First-principles data

Compound, Space group, Case, Theory, Result
TiZn2, No. 227, started as R32, DFT-PBE, calculated E_gap 0.00 eV
EuNaSn, No. 186, -, PBE+U, magnetic moment 2.47 μB per atom